Calculated properties

amorphous In-Ga-Zn oxide (In:Ga:Zn = 3:2:1), O atom (bonded to 2 In and 1 Zn at 2.00 to 2.12 Å), defect-free, quenched sample 7 / r2SCAN with semicore states (remark: such values missed their lab check; a learned potential made the glass; the sign means little, as η is near 1) / electric quadrupole coupling constant C_Q of the O-17 nucleus: -3.74 MHz
cubic ZnS (F-43m) with In on 1.56% of the Zn sites (4.0×10²⁰ cm⁻³), periodic array of neutral dopants, at the undoped r2SCAN lattice, no spin-orbit coupling / TASK on r2SCAN geometries (remark: not checked against measurements) / shift of the valence band maximum on doping, referenced to the host atomic cores: 0.004 eV / spectral weight retained by the valence band edge: 99 % / In share of the VB edge: 0.2 % / Ev(minority spin) − Ev(majority spin): 0.009 eV / ΔEC on doping (host-core aligned): -0.085 eV / remaining spectral weight at the bottom of the conduction band: 51 %
aqueous deprotonation reaction [Cr(C₂H₆O₇P₂)(H₂O)₄]⁺ → [Cr(C₂H₅O₇P₂)(H₂O)₄] + H⁺, ligand, in any protonation state: 1-hydroxyethane-1,1-diphosphonate / ωB97M-V/SMD//B3LYP-D4 with no outer waters and a literature proton hydration energy (remark: this method missed its lab check; the method's mean absolute error on like measurements is 4.1 log units) / acidity constant pK_a at 25 °C: -1.1 / standard reaction Gibbs energy at 25 °C: -6.0 kJ/mol
a-SiO₂ with 4.1 F atoms/nm², etch step (*O)2SiF2 + H(g) → (*O)SiF2• + *OH (H• breaking the Si-O back bond, from the O side), Si–F = 1.56/1.58 Å and Si–O = 1.60/1.61 Å for one Si of the site before scission of its 1.61 Å bond, 1.45 nm² supercell / r2SCAN+rVV10 (remark: not checked against measurements; one patch of a glass that a learned potential made; one site of one small amorphous model; other bonds change too; the surface is metastable, as it has a lower form) / ΔE (separated reactants → product): 0.51 eV
TaF₅ on the Si(100)-(2×1):Cl surface, one Cl on every dimer atom, coverage 0.85 per nm², reacted: TaF5Cl (with Cl from the surface, on Si) / r2SCAN+rVV10 (remark: not checked against measurements; counts from the monomer, though the vapour can be largely dimers; other products may be lower) / ΔE_ads, reactive, from the gas phase (exothermic < 0): -0.50 eV
zircon-type HfSiO₄, (Al_Si–V_O) defect complex, charge 0, spin 1/2, about Cs symmetry, nucleus: Hf with 7 O at 2.05 to 2.24 Å, 3.64 Å from the atom with the most spin / r2SCAN on HSE06 geometries / spin density integrated over the atom's Voronoi cell: 0.165 electrons
(0001) surface of β-Si₃N₄ covered by 6.0 NH₂ and 6.0 NH per nm², reaction N-SiH2(NEt2)* + NH2 → N-SiH2(NH2)* + NEt2 (ligand's substitution by a radical; following N-H* + SiH2(NEt2)2 → N-SiH2(NEt2)* + HNEt2; the grafted Si is bonded to one NH of the surface), A = 1.50 nm² per surface cell / RPBE//r2SCAN+rVV10 (remark: not checked against measurements; the surface has already gained unpaired spins) / adsorption energy prior to reaction, negative for binding: 0.00 eV
monoclinic HfO₂ (P2₁/c), (Ta_Hf–Hᵢ) defect complex, total magnetic moment 1 μB for q = +1 and 0 μB for q = 0, metastable configuration at q = +1 / r2SCAN (remark: one charge is never the lowest (negative U); such values missed their lab check) / reorganization energy in charge state +1, from the optimized geometry of charge state 0: 1.82 eV
elementary step AlI* → Al* + I* on the mixed Al/Rh-terminated RhAl(110) surface bearing 8.9 pre-adsorbed O per nm², in-plane cell area 1.01 nm² / optB88-vdW//rev-vdW-DF2 (remark: the same calculation in rev-vdW-DF2 missed its lab check on clean surfaces' barriers; the surface itself rearranges; may include a further rebuilding of the surface) / activation barrier relative to the adsorbed reactant: 0.86 eV / reverse activation barrier from the separately adsorbed products: 0.71 eV / change in apparent activation energy relative to the clean surface, both measured from the gas phase: -0.68 eV
intermediate of the gas-phase abstraction Ti(N(CH3)2)2Cl2 + H → Ti(N(CH3)2)2Cl + HCl, doublet, with both the old and the new bonds, off the path / ωB97X-D3(BJ) / entropy relative to the separated reactants at 298 K and 1 bar: -86.3 J/(mol K) / r(Cl–H) for the extra bond linking the two reactants: 1.89 Å / Cl-H MBO (additional reactant–reactant bond): 0.21 / Σq_Hirshfeld (atoms of reactant 1): -0.11 e / α minus β electron population on the first reactant's atoms: 0.99
p(2×2)-O on Ir(111) at a quarter monolayer in fcc hollows, band of the skeletal bend at C bonded to three C and Ru (mixed with the Ru-C stretch of CH bonded to two C and Ru; the 4th highest in wavenumber of 4 such; one mode per cell) at the reacting site after the step Ru(EtCp)2 → C14H17Ru* + H* (Ru(EtCp)2 dissociates at a C-H bond of an ethyl's CH3), in-plane cell area of 1.0 nm² / rev-vdW-DF2 (remark: not checked against measurements; the product may have lower forms) / IIR per cell (E ⊥ surface): 0.2 km/mol
isolated slab with 6 metal-atom layers built from bulk P42/nmc ZrO₂ in the (101) orientation, indexed on a 3.6 × 3.6 × 5.2 Å cell, with 2 H2O taken up on each face, doped with 2 N for O and 1 O vacancy per 45 Å² cell, dopants in the second cation layer / r2SCAN+rVV10 (remark: not checked against measurements; includes a lasting rearrangement of the host) / mean doping-induced bond-vector change in cation layer 1 from the dopant-side face: 0.86 Å / mean doping-induced bond-vector change in cation layer 2 from the dopant-side face: 0.43 Å / mean doping-induced bond-vector change in cation layer 3 from the dopant-side face: 0.10 Å / mean doping-induced bond-vector change in cation layer 4 from the dopant-side face: 0.03 Å / mean doping-induced bond-vector change in cation layer 5 from the dopant-side face: 0.01 Å / mean doping-induced bond-vector change in cation layer 6 from the dopant-side face: 0.00 Å
A-La₂O₃, Mn_La, charge +2, spin 1, about C3v symmetry, nucleus: O with 1 Mn at 1.68 Å and 3 La at 2.72 to 2.85 Å, 1.68 Å from the atom with the most spin, mean of 3 alike / HSE06 / a_iso(¹⁷O): -3.75 MHz / anisotropic ¹⁷O hyperfine coupling constant b (A∥ = a + 2b): -9.97 MHz / eQV_zz/h at the ¹⁷O nucleus: -4.49 MHz / asymmetry of the EFG tensor: 0.35 / spin density integrated over the atom's Voronoi cell: 0.032 electrons / spin-up minus spin-down s occupation in the atom's PAW sphere: 0.001 electrons
polar orthorhombic (Pca21) ZrO2 with Sn on 6.25% of the cation sites, (111) film at +2% biaxial strain, one quasi-random Zr30Sn2O64 cell, uniform polarization reversal through the tetragonal structure / PBEsol (remark: not checked against measurements) / ferroelectric switching barrier: 30.5 meV per formula unit / E_reversed − E_initial (dopants fixed in place): 5.9 meV per formula unit / c-axis spontaneous polarization, half the polarization change on switching: 45.3 μC cm⁻²
polar orthorhombic (Pca21) ZrO₂ with La on 6.25% of the cation sites and compensating vacancies on 1.56% of the O sites, epitaxially strained to the (111) plane of the polar phase at 0% biaxial strain, in its own lowest-energy orientation, single Zr₃₀La₂O₆₃ SQS / r2SCAN+rVV10 / ECN(La): 6.6 / mean bond length around La: 2.396 Å / ECN(Zr): 6.6 / mean bond length around Zr: 2.144 Å / ECN(O): 3.3 / mean bond length around O: 2.149 Å
gas-phase dissociative ionization e⁻ + Mg(EtCp)F → MgF⁺ + EtCp + 2 e⁻ / B2GP-PLYP-D3(BJ)//ωB97X-D3(BJ) (remark: not checked against measurements) / thermochemical threshold Eth(0 K): 11.36 eV